Q: What does SevenNet-0 (machine-learned potential) give for tetragonal Fe<sub>2</sub>NiPd [P4/mmm, no. 123]?
A: The ΔH<sub>f</sub> is -0.02 eV atom⁻¹.